PoS (space group P1, triclinic), neutral interstitial oxygen, 24-atom cell, S-rich by r²SCAN (remark: doubtful: it includes the strain energy of another functional's geometry) -> formation energy E_f -0.67 eV
AuCo4Nb (space group F-43m, cubic), neutral gold-on-niobium antisite defect, 24-atom cell, from the pure elements by HSE06 (remark: doubtful: it includes the strain energy of another functional's geometry) -> formation energy E_f -0.52 eV
Se6TiZr2 (space group P-3m1, trigonal), neutral interstitial hydrogen, 36-atom cell, from the pure elements by HSE06+D3(BJ) (remark: doubtful: it includes the strain energy of another functional's geometry) -> formation energy E_f 2.54 eV
Rh4Sb3Sr2Y (space group P-4m2, tetragonal), neutral antimony vacancy (5-fold site), 30-atom cell, from the pure elements by HSE06 (remark: doubtful: it includes the strain energy of another functional's geometry) -> formation energy E_f 3.60 eV
ordered Sc0.25In0.5Al0.25N (space group P3m1, trigonal), neutral aluminum vacancy, 32-atom cell, from the pure elements by PBEsol (remark: doubtful) -> formation energy E_f 7.98 eV
cubic F6FeZr, neutral iron vacancy, 32-atom cell, from the pure elements by r²SCAN (remark: doubtful: the run may have ended in a false, metastable or unconverged electronic or spin state) -> formation energy E_f 1.90 eV
HfSe8TaZr2 (space group P2/m, monoclinic), neutral zirconium vacancy (site 1 of 2), 24-atom cell, from the pure elements by r²SCAN+D3(BJ) (remark: doubtful: two programs disagree under rev-vdW-DF2) -> formation energy E_f 7.64 eV
AlAs3Ga2 (space group Cc, monoclinic), neutral arsenic vacancy (site 2 of 3), 48-atom cell, from the pure elements by optPBE-vdW (remark: doubtful: it includes the strain energy of another functional's geometry) -> formation energy E_f 2.74 eV
MgYPt6 (space group P4/mmm), neutral Pt-on-Y antisite, 32-atom cell, from the pure elements by PBEsol -> formation energy E_f 4.30 eV
ordered ZnSe0.5Te0.5 (space group Pmm2, orthorhombic), neutral tellurium-on-zinc antisite defect (next to 4 Te), 24-atom cell, from the pure elements by MACE-MPA-0 (machine-learned potential) -> formation energy E_f 2.69 eV
As2BIn2P (space group Imm2, orthorhombic), neutral phosphorus self-interstitial, 30-atom cell, from the pure elements by r²SCAN -> formation energy E_f -1.07 eV
Ni9Si2Ti (space group P4/mmm, tetragonal), neutral nickel vacancy (site 2 of 4), 48-atom cell, from the pure elements by r²SCAN -> formation energy E_f 1.59 eV